First-principles data

Compound; Space group; Theory; Mean atomic volume [Å³/atom]
CeTaSbO; #129; SevenNet-l3i5 (machine-learned potential); 20.1